Simulation summary

Sc4SnC2Te [P-6m2] was studied in r2SCAN meta-GGA, where its E_form equals -0.9 eV atom⁻¹. Within r2SCAN meta-GGA, Y5Pd6In11 [Cmmm] is found to have an E_form of -0.7 eV atom⁻¹.